Relaxed structures from a DFT study of interstitial H in amorphous Al-Sn-Zn oxide (Al:Sn:Zn = 1:2:4)

They can include metastable forms and reference structures, such as a clean host or a free molecule. Learned potentials proposed many of the starting structures, and made any amorphous part.

A periodic cell (Al10HO95Sn20Zn40, charge -1), relaxed in HSE06:
166
Lattice="12.6635 0 0 0 12.6635 0 0 0 12.6635" pbc="T T T"
O 5.778 7.854 0.025
O 11.658 4.306 0.161
Sn 9.645 11.884 0.29
Zn 3.491 11.874 0.513
Al 10.829 5.829 0.555
Zn 2.533 8.517 0.635
Zn 6.146 4.108 0.748
O 0.402 2.214 0.817
O 3.142 2.501 0.838
O 1.678 4.913 0.832
O 4.652 5.343 0.899
Zn 0.219 11.193 1.23
Al 9.03 3.452 1.303
O 1.791 12.274 1.341
O 9.312 5.172 1.389
Al 6.521 11.213 1.393
O 7.852 7.62 1.564
O 10.909 8.756 1.594
O 11.11 11.896 1.635
O 8.119 11.896 1.71
O 5.026 12.103 1.773
O 10.342 2.387 1.887
O 7.425 3.234 1.891
Zn 0.156 4.261 1.91
Sn 3.288 4.314 1.945
O 11.694 6.221 2.125
O 1.621 7.63 2.075
Sn 5.922 7.908 2.12
O 4.032 8.294 2.128
Sn 1.625 1.395 2.219
Sn 12.487 8.141 2.578
O 6.462 9.826 2.564
Zn 9.295 8.682 2.768
Zn 8.237 5.878 2.907
O 1.926 3.262 3.041
O 4.869 3.667 2.961
O 0.288 10.045 3.078
Al 2.907 7.598 3.312
O 12.59 1.195 3.432
Al 4.577 12.602 3.419
Zn 6.526 2.639 3.477
O 3.397 5.899 3.49
Zn 11.389 11.251 3.492
O 3.068 0.809 3.55
O 6.36 6.517 3.577
O 9.665 10.401 3.639
Zn 8.722 12.23 3.562
O 12.119 4.087 3.688
Sn 10.917 2.457 3.806
O 9.507 7.035 3.81
Sn 10.995 5.725 4.032
O 5.88 0.943 4.087
O 9.586 4.194 4.176
O 12.386 7.31 4.334
O 9.439 1.193 4.432
Al 6.381 10.114 4.362
Sn 4.956 4.959 4.526
O 2.585 8.811 4.54
O 4.794 11.186 4.521
Zn 2.739 2.5 4.689
O 7.398 11.508 4.836
Zn 1.104 10.295 4.929
O 6.623 3.915 4.96
O 5.255 8.833 4.974
O 7.665 8.914 4.974
Zn 0.136 0.704 5.325
O 12.187 11.554 5.283
Al 3.801 9.771 5.449
Zn 9.302 9.837 5.418
O 3.793 3.766 5.575
Zn 8.295 4.369 5.709
O 11.457 2.277 5.843
Sn 6.55 7.461 5.758
Sn 6.289 0.109 5.9
O 1.73 1.462 6.047
O 11.129 5.879 6.098
O 4.96 6.287 6.077
O 2.625 11.028 6.059
O 10.779 8.684 6.178
O 7.997 6.228 6.254
O 1.475 6.511 6.288
Sn 12.503 7.641 6.327
H 10.336 12.53 6.465
Zn 9.606 7.192 6.608
Zn 3.012 0.148 6.664
Sn 9.69 1.423 6.651
O 4.763 1.006 6.808
Zn 11.236 4.068 6.802
Zn 3.252 6.927 6.787
O 7.669 1.15 6.932
O 0.508 9.495 6.883
Zn 11.411 10.636 6.869
O 9.365 3.407 7.134
O 9.283 10.73 7.094
Zn 4.467 2.983 7.153
O 3.689 8.867 7.154
O 5.937 11.254 7.27
Zn 1.102 2.479 7.572
O 6.704 8.224 7.793
Zn 2.212 10.061 7.786
Zn 7.538 10.191 7.772
Zn 0.964 5.656 7.958
O 2.751 3.323 8.078
O 0.015 3.999 8.064
O 12.424 7.258 8.345
O 9.291 7.612 8.504
Zn 6.788 1.8 8.588
Zn 4.988 8.782 8.554
O 3.338 12.139 8.641
Zn 9.659 11.786 8.703
Al 5.104 11.865 8.743
O 10.333 0.943 8.788
O 0.913 0.968 8.796
O 5.46 3.27 8.752
O 2.705 6.141 8.771
O 11.637 11.192 8.921
Zn 9.05 4.187 9.004
Al 7.679 7.213 8.961
Zn 12.449 9.274 9.04
O 7.412 5.519 9.174
Zn 10.827 6.834 9.424
O 8.245 10.762 9.536
O 6.11 0.313 9.59
O 1.7 9.382 9.586
Sn 2.995 4.317 9.688
O 5.278 10.379 9.725
O 7.879 2.9 9.833
O 10.551 5.016 9.767
Sn 11.963 0.394 9.925
Zn 12.127 4.022 9.987
Zn 2.572 7.675 9.958
Sn 2.443 0.57 10.078
Sn 6.355 4.213 10.286
O 4.528 7.929 10.295
O 11.101 8.63 10.312
Zn 9.227 9.315 10.266
O 7.634 8.046 10.583
O 2.816 2.488 10.707
O 4.526 4.982 10.693
O 12.248 2.298 10.808
O 1.285 4.75 10.828
Zn 7.074 11.748 10.753
O 0.959 12.2 10.94
Zn 1.533 10.383 11.239
O 3.791 0.143 11.506
Zn 7.887 1.909 11.524
Sn 5.09 9.427 11.478
O 10.981 0.347 11.832
O 8.242 0.094 11.857
O 6.048 2.804 11.85
O 2.448 7.11 11.881
Zn 4.367 1.925 12.042
O 7.061 5.277 11.982
Zn 4.393 6.428 11.982
O 9.777 10.076 12.122
Zn 1.596 3.066 12.192
Al 1.136 5.957 12.178
O 9.334 2.873 12.327
Sn 7.842 7.033 12.284
O 9.83 7.053 12.266
Sn 11.276 8.659 12.287
O 3.322 10.004 12.302
O 12.295 6.838 12.354
O 6.327 10.669 12.381
Sn 11.245 2.287 12.579
O 0.371 9.659 12.64

A periodic cell (Al10HO95Sn20Zn40, charge -1), relaxed in r2SCAN:
166
Lattice="12.6635 0 0 0 12.6635 0 0 0 12.6635" pbc="T T T"
O 5.76 7.823 0.085
O 11.624 4.338 0.155
Sn 9.646 11.891 0.246
Al 10.804 5.865 0.537
Zn 3.493 11.822 0.507
Zn 2.482 8.551 0.628
O 0.375 2.272 0.845
O 3.091 2.497 0.807
Zn 6.094 4.104 0.81
O 1.636 4.965 0.876
O 4.642 5.378 0.963
Zn 0.192 11.211 1.23
Al 8.983 3.504 1.258
O 9.257 5.24 1.349
O 1.785 12.258 1.292
Al 6.533 11.196 1.407
O 10.954 8.856 1.519
O 7.856 7.692 1.569
O 8.124 11.917 1.666
O 11.073 11.859 1.661
O 10.302 2.429 1.845
O 5.012 12.049 1.779
O 7.405 3.216 1.889
Zn 0.132 4.242 1.905
Sn 3.241 4.321 1.945
O 11.62 6.302 2.131
O 1.606 7.651 2.083
O 4.019 8.36 2.146
Sn 1.635 1.391 2.169
Sn 5.912 7.948 2.186
Zn 9.246 8.802 2.422
Sn 12.468 8.176 2.586
O 6.559 9.852 2.663
O 4.843 3.66 2.947
Zn 8.257 5.883 3.036
O 1.879 3.26 3.054
O 0.262 10.078 3.108
Al 2.898 7.619 3.311
O 12.607 1.126 3.399
Al 4.533 12.587 3.402
O 3.018 0.778 3.546
Zn 6.518 2.654 3.479
O 3.384 5.922 3.5
Zn 11.321 11.247 3.512
Zn 8.726 12.2 3.517
O 11.98 4.114 3.643
O 6.407 6.571 3.636
O 9.601 10.319 3.627
Sn 10.97 2.356 3.73
O 9.513 7.33 3.82
Sn 10.918 5.812 4.034
O 5.776 0.994 4.057
O 9.352 4.501 4.091
O 9.463 1.139 4.336
O 12.334 7.373 4.373
Sn 4.919 4.959 4.527
Al 6.415 10.191 4.467
O 2.569 8.809 4.553
O 4.796 11.207 4.553
Zn 2.686 2.467 4.688
O 5.269 8.825 4.903
Zn 1.076 10.277 4.938
O 7.403 11.643 4.854
O 6.58 3.922 4.968
Zn 9.51 9.04 5.056
Zn 0.084 0.688 5.338
O 12.11 11.555 5.296
Al 3.8 9.765 5.433
O 3.742 3.749 5.547
O 7.613 9.143 5.49
O 11.439 2.29 5.755
Zn 8.225 4.378 5.755
Sn 6.509 7.471 5.837
Sn 6.176 0.214 5.883
O 2.593 11.017 6.036
O 1.668 1.455 6.052
O 11.118 5.868 6.11
O 4.938 6.266 6.111
H 9.048 11.446 6.089
O 8.014 6.271 6.241
O 1.512 6.421 6.273
Sn 12.546 7.558 6.391
O 10.77 8.611 6.421
Zn 2.91 0.118 6.677
Sn 9.567 1.414 6.667
O 7.384 1.472 6.822
Zn 11.212 4.021 6.754
Zn 3.254 6.921 6.841
O 9.354 10.904 6.835
O 4.609 1.02 6.86
Zn 9.642 7.023 6.875
O 0.545 9.442 6.862
Zn 11.432 10.593 6.855
O 9.334 3.513 7.133
O 3.719 8.88 7.134
Zn 4.331 2.977 7.152
O 5.942 11.273 7.211
Zn 7.559 10.1 7.481
Zn 1.018 2.425 7.604
Zn 2.242 10.08 7.797
Zn 1.087 5.466 7.92
O 6.646 8.168 7.867
O 2.582 3.477 7.983
O 12.586 3.945 8.069
O 12.489 7.145 8.397
Zn 6.609 1.869 8.559
Zn 4.953 8.787 8.588
O 3.335 11.988 8.64
O 9.258 7.576 8.675
Al 5.124 11.819 8.709
Zn 9.682 11.853 8.664
O 0.972 0.893 8.795
O 2.787 6.127 8.759
O 11.634 11.118 8.848
O 5.16 3.372 8.886
O 10.399 0.922 9.018
Zn 9.024 4.18 9.007
Zn 12.486 9.244 8.996
Al 7.601 7.226 9.069
O 7.358 5.521 9.218
O 8.282 10.683 9.284
O 6.089 0.318 9.549
Zn 10.892 6.774 9.511
O 1.727 9.349 9.568
Sn 3.148 4.261 9.656
O 5.382 10.377 9.74
O 7.767 2.902 9.777
O 10.51 4.976 9.861
Zn 2.575 7.629 9.95
Sn 12.03 0.342 9.988
Zn 12.128 4.012 9.989
Sn 2.506 0.495 10.077
Zn 9.248 9.294 10.176
O 4.527 7.925 10.309
O 11.144 8.615 10.26
Sn 6.32 4.239 10.375
Zn 7.133 11.665 10.596
O 2.868 2.432 10.657
O 7.549 8.107 10.655
O 1.338 4.714 10.823
O 12.374 2.307 10.861
O 4.509 5.009 10.852
O 1.003 12.146 10.97
Zn 1.601 10.328 11.226
O 3.846 0.105 11.523
Zn 7.87 1.865 11.459
Sn 5.164 9.396 11.494
O 8.279 0.04 11.698
O 11.048 0.358 11.914
O 6.046 2.78 11.894
O 2.42 7.132 11.885
O 7.083 5.246 12.048
O 9.802 10.095 12.026
Zn 4.363 1.907 12.061
Zn 1.526 3.006 12.071
Zn 4.331 6.475 12.074
Al 1.136 5.934 12.154
O 9.83 7.107 12.243
Sn 11.325 8.681 12.226
O 9.286 2.88 12.279
O 12.291 6.831 12.326
Sn 7.837 7.024 12.322
O 3.361 9.985 12.291
O 6.401 10.636 12.4
Sn 11.221 2.323 12.566
O 0.434 9.66 12.647

A periodic cell (Al10HO95Sn20Zn40, charge -1), relaxed in HSE06:
166
Lattice="12.6635 0 0 0 12.6635 0 0 0 12.6635" pbc="T T T"
O 5.75 7.829 0.083
O 11.617 4.337 0.165
Sn 9.655 11.889 0.252
Al 10.804 5.865 0.542
Zn 3.49 11.829 0.514
Zn 2.491 8.541 0.63
O 3.081 2.493 0.819
Zn 6.108 4.099 0.784
O 0.368 2.275 0.861
O 1.635 4.957 0.88
O 4.622 5.327 0.936
Zn 0.196 11.202 1.234
Al 8.99 3.514 1.276
O 9.242 5.254 1.335
O 1.78 12.27 1.3
Al 6.533 11.2 1.409
O 7.851 7.724 1.538
O 10.978 8.831 1.518
O 11.07 11.845 1.663
O 8.127 11.907 1.66
O 5.016 12.052 1.783
O 10.31 2.442 1.859
O 7.406 3.222 1.886
Zn 0.125 4.242 1.912
Sn 3.236 4.312 1.946
O 11.62 6.289 2.136
O 1.611 7.652 2.092
O 4.028 8.35 2.141
Sn 1.645 1.399 2.166
Sn 5.922 7.975 2.172
Zn 9.263 8.806 2.404
Sn 12.475 8.152 2.589
O 6.549 9.861 2.67
O 4.819 3.664 2.962
Zn 8.243 5.912 3.038
O 1.878 3.261 3.053
O 0.263 10.049 3.102
Al 2.913 7.619 3.307
O 12.628 1.128 3.395
Al 4.541 12.594 3.405
O 3.029 0.789 3.533
Zn 6.499 2.669 3.475
O 3.388 5.922 3.489
Zn 11.327 11.213 3.512
Zn 8.713 12.198 3.517
O 11.949 4.109 3.644
O 6.397 6.609 3.608
O 9.596 10.322 3.622
Sn 10.999 2.329 3.723
O 9.522 7.343 3.802
Sn 10.903 5.811 4.026
O 5.787 0.991 4.057
O 9.327 4.544 4.073
O 9.482 1.14 4.322
O 12.322 7.359 4.367
Sn 4.901 4.963 4.527
O 2.587 8.808 4.546
Al 6.409 10.201 4.476
O 4.793 11.216 4.559
Zn 2.688 2.47 4.692
O 6.567 3.955 4.95
O 5.271 8.841 4.916
Zn 1.085 10.261 4.931
O 7.394 11.648 4.862
Zn 9.492 9.04 5.043
Zn 0.095 0.684 5.335
O 12.126 11.549 5.287
Al 3.803 9.765 5.441
O 7.602 9.15 5.5
O 3.738 3.761 5.556
O 11.447 2.282 5.736
Zn 8.217 4.399 5.74
Sn 6.497 7.487 5.84
Sn 6.17 0.214 5.883
O 1.677 1.444 6.061
O 11.109 5.862 6.094
O 4.931 6.284 6.083
O 2.597 11.003 6.052
H 9.066 11.469 6.115
O 7.998 6.295 6.221
O 1.49 6.43 6.281
Sn 12.521 7.547 6.377
O 10.76 8.602 6.401
Sn 9.555 1.411 6.632
Zn 2.919 0.106 6.696
Zn 11.218 4.008 6.738
O 4.61 1.024 6.832
O 7.373 1.473 6.805
Zn 3.242 6.912 6.838
O 0.537 9.415 6.825
Zn 11.442 10.589 6.843
O 9.364 10.906 6.841
Zn 9.633 7.02 6.868
O 9.332 3.514 7.106
O 3.724 8.866 7.14
Zn 4.334 2.977 7.156
O 5.942 11.286 7.223
Zn 7.566 10.116 7.488
Zn 1.036 2.426 7.61
Zn 2.217 10.023 7.773
Zn 1.061 5.494 7.936
O 6.646 8.161 7.871
O 2.6 3.465 8.009
O 12.593 3.946 8.06
O 12.456 7.154 8.379
Zn 6.623 1.866 8.557
Zn 4.966 8.803 8.595
O 9.253 7.559 8.668
Al 5.132 11.829 8.725
Zn 9.718 11.837 8.669
O 3.354 12.038 8.662
O 0.972 0.916 8.831
O 2.768 6.122 8.767
O 11.661 11.103 8.835
O 5.183 3.356 8.882
Zn 9.02 4.173 8.986
Zn 12.467 9.227 8.999
O 10.418 0.894 9.076
Al 7.602 7.214 9.066
O 7.351 5.513 9.206
O 8.3 10.676 9.294
Zn 10.876 6.767 9.518
O 6.114 0.314 9.552
O 1.714 9.336 9.56
Sn 3.131 4.267 9.668
O 7.774 2.905 9.783
O 10.511 4.962 9.842
O 5.377 10.386 9.756
Sn 12.044 0.348 10.016
Zn 12.118 3.988 9.977
Zn 2.581 7.625 9.965
Sn 2.507 0.512 10.089
Zn 9.238 9.28 10.202
O 4.523 7.947 10.315
O 11.135 8.604 10.279
Sn 6.32 4.231 10.356
Zn 7.153 11.665 10.6
O 2.862 2.444 10.668
O 7.568 8.077 10.66
O 1.34 4.72 10.827
O 4.519 5.023 10.805
O 12.369 2.308 10.888
O 1.009 12.151 10.965
Zn 1.596 10.327 11.214
O 3.831 0.122 11.531
Zn 7.884 1.868 11.462
Sn 5.148 9.403 11.504
O 8.286 0.037 11.722
O 11.055 0.366 11.943
O 6.042 2.788 11.875
O 2.425 7.12 11.895
O 7.068 5.261 12.026
O 9.822 10.096 12.045
Zn 4.356 1.921 12.064
Zn 1.513 3.015 12.083
Zn 4.348 6.459 12.07
Al 1.137 5.931 12.165
O 9.836 7.104 12.247
Sn 11.333 8.675 12.232
O 9.293 2.872 12.306
O 12.296 6.83 12.335
Sn 7.851 7.01 12.323
O 3.356 9.989 12.292
O 6.387 10.628 12.409
Sn 11.22 2.326 12.584
O 0.425 9.662 12.631

A periodic cell (Al10O95Sn20Zn40), relaxed in r2SCAN:
165
Lattice="12.6635 0 0 0 12.6635 0 0 0 12.6635" pbc="T T T"
O 5.712 7.794 0.087
O 11.583 4.305 0.234
Sn 9.637 11.866 0.217
Zn 3.501 11.847 0.49
Al 10.777 5.852 0.577
Zn 2.455 8.563 0.617
O 0.346 2.201 0.824
Zn 6.09 4.11 0.783
O 3.073 2.481 0.863
O 1.579 4.912 0.871
O 4.573 5.303 0.881
Zn 0.219 11.193 1.205
O 1.802 12.248 1.325
Al 8.978 3.491 1.351
O 9.231 5.237 1.38
Al 6.545 11.192 1.42
O 7.826 7.707 1.542
O 10.933 8.804 1.503
O 11.092 11.874 1.598
O 8.139 11.927 1.679
O 5.022 12.05 1.771
O 7.368 3.262 1.93
O 10.285 2.41 1.958
Zn 0.084 4.249 2.01
Sn 3.206 4.339 1.967
O 1.583 7.639 2.081
Sn 1.637 1.393 2.172
O 11.623 6.236 2.197
Sn 5.885 7.948 2.174
O 3.997 8.404 2.151
Zn 9.208 8.806 2.363
Sn 12.442 8.151 2.585
O 6.568 9.842 2.685
O 4.782 3.675 3
Zn 8.185 5.868 3.04
O 1.817 3.28 3.058
O 0.263 10.061 3.051
Al 2.881 7.652 3.306
O 12.608 1.131 3.424
Al 4.54 12.593 3.39
O 3.042 0.819 3.545
Zn 6.46 2.7 3.497
O 3.355 5.953 3.478
Zn 11.327 11.222 3.451
O 6.343 6.523 3.57
O 9.606 10.301 3.587
Zn 8.733 12.143 3.574
Sn 10.973 2.301 3.827
O 11.933 4.084 3.803
O 9.446 7.327 3.792
O 5.818 0.985 4.02
O 9.284 4.499 4.111
Sn 10.844 5.811 4.088
O 12.182 7.469 4.409
O 9.472 1.079 4.505
Sn 4.898 5.016 4.539
Al 6.388 10.198 4.478
O 4.772 11.204 4.535
O 2.557 8.849 4.553
Zn 2.752 2.513 4.669
O 5.288 8.834 4.938
Zn 1.091 10.309 4.894
O 7.376 11.63 4.857
Zn 9.463 8.98 4.971
O 6.502 3.884 5.068
O 12.154 11.544 5.211
Zn 0.228 0.62 5.315
Al 3.795 9.798 5.443
O 3.668 3.861 5.582
O 7.63 9.232 5.645
Zn 8.184 4.361 5.783
Sn 6.21 0.259 5.859
O 11.419 2.089 5.913
O 1.734 1.479 6.03
Sn 6.477 7.529 5.982
O 2.582 11.062 6.041
O 4.884 6.32 6.103
O 11.04 5.905 6.158
O 7.994 6.29 6.183
O 1.431 6.579 6.262
Sn 12.443 7.694 6.407
O 10.634 8.763 6.466
Zn 3.009 0.167 6.673
Sn 9.646 1.252 6.675
O 4.685 1.14 6.761
Zn 11.156 4.018 6.818
Zn 3.202 6.977 6.824
Zn 11.317 10.75 6.799
O 9.582 11.798 6.832
O 7.614 1.25 6.902
Zn 9.572 7.076 6.906
O 0.425 9.568 6.94
Zn 4.431 3.105 7.135
O 9.328 3.383 7.098
O 3.694 8.931 7.142
Zn 7.857 10.63 7.155
O 5.964 11.344 7.196
Zn 1.085 2.488 7.537
Zn 2.204 10.125 7.781
Zn 0.968 5.622 7.901
O 12.64 3.991 8.006
O 6.496 7.971 7.953
O 2.699 3.376 8.069
O 12.409 7.21 8.382
Zn 6.737 1.828 8.577
Zn 4.937 8.833 8.606
O 3.387 12.101 8.617
O 10.404 1.047 8.683
O 9.201 7.593 8.703
Al 5.161 11.832 8.724
O 0.978 0.976 8.77
O 5.395 3.281 8.777
O 2.672 6.171 8.764
Zn 9.713 11.886 8.868
Zn 9.046 4.112 9.005
Zn 12.451 9.352 9.013
O 11.629 11.256 8.987
Al 7.554 7.178 9.105
O 7.447 5.459 9.239
O 8.299 10.671 9.155
Zn 10.843 6.796 9.515
O 6.155 0.301 9.558
O 1.701 9.419 9.562
Sn 3.002 4.337 9.698
O 7.861 2.847 9.85
O 10.537 4.974 9.772
O 5.384 10.395 9.768
Sn 12.038 0.438 9.927
Zn 12.148 4.031 9.94
Zn 2.523 7.693 9.966
Sn 2.52 0.579 10.062
Zn 9.188 9.252 10.114
O 11.123 8.638 10.24
Sn 6.341 4.181 10.332
O 4.463 7.951 10.326
Zn 7.125 11.585 10.572
O 2.829 2.504 10.731
O 4.525 5.017 10.714
O 7.503 8.096 10.669
O 12.267 2.335 10.821
O 1.256 4.744 10.839
O 1.017 12.244 10.958
Zn 1.58 10.419 11.218
O 3.851 0.142 11.508
Zn 7.827 1.817 11.526
Sn 5.134 9.392 11.52
O 8.28 12.646 11.643
O 10.983 0.364 11.794
O 6.035 2.766 11.891
O 2.393 7.121 11.893
O 7.039 5.239 12.028
Zn 4.329 6.446 12.008
O 9.746 10.06 12.012
Zn 4.341 1.931 12.098
Zn 1.521 3.046 12.162
Al 1.1 5.951 12.193
O 9.813 7.067 12.226
Sn 11.293 8.677 12.206
Sn 7.818 7.002 12.318
O 3.33 10.009 12.293
O 9.25 2.804 12.391
O 12.256 6.828 12.386
O 6.404 10.605 12.42
Sn 11.194 2.302 12.588
O 0.407 9.665 12.599
